Simulation summary

PET-OMat-S (machine-learned potential) gives Mg3Hg2O5 (R-3m) an atomic volume of 11.7 A^3/atom. GAM predicts that the barium lanthanum niobium oxide Ba2LaNbO6 (R-3) (+0.8% (0001) biaxial strain) has a calculated bandgap energy of 3.24 eV. HSE predicts that BaCdSe2O6 (R-3) (in the unit cell of BaSrSe2O6) (remark: without LO-TO splitting) has an ω_max(Γ) of 802 1/cm. HSE12s predicts that CoRu3 intermetallic (C2/m) has an atomic volume of 12.5 A^3/atom. vdW-DF3-opt1 predicts that TiV3 intermetallic (P4/mmm) has a calculated bandgap energy of 0.00 eV. Stillinger-Weber (force field) predicts that CdHgZn2TeSe3 (Cm) has a polycrystalline shear modulus in the Voigt-Reuss-Hill approximation of 27.15 GPa, a Young's modulus E in the Hill approximation of 70.78 GPa, a Γ-point frequency of the computational cell's topmost phonon branch of 303.3 1/cm, a mixing energy relative to CdHgZn2Te4 and CdHgZn2Se4 in the Cm structure of -1.799 meV atom⁻¹, a Poisson's ratio (Hill) of 0.303 and a polycrystalline longitudinal sound velocity of 3.912 km/s. MS2 gives RbAuSe (Cmcm) a calculated bandgap energy of 2.06 eV. HSE gives PtCuAl6 intermetallic (P4/mmm) a calculated bandgap energy of 0.00 eV. r²SCAN gives Mo2PtRh intermetallic (I4/mmm) a basal-plane ρλ of 6.617 10⁻¹⁶ Ω m² and a bulk resistivity × MFP, c direction of 9.638 10⁻¹⁶ Ω m². mBEEF gives Ba2GaAl (R3m) (+3% biaxial strain in the (0001) plane) a mean density of states in a window of roughly ±0.2 eV centred on EF of 0.481 states/eV per atom and an average in-plane normal stress (+ tensile, − compressive) of 1.697 GPa. HSEsol predicts that the tantalum tungsten vanadium sulfide TaWV2S8 (Pmm2) (+2.4% (010) biaxial strain) has a largest on-site spin moment of 1.499 μ_B. HSE gives Cr4In intermetallic (I4/m) (remark: without LO-TO splitting) an ω_max(Γ) of 335 1/cm.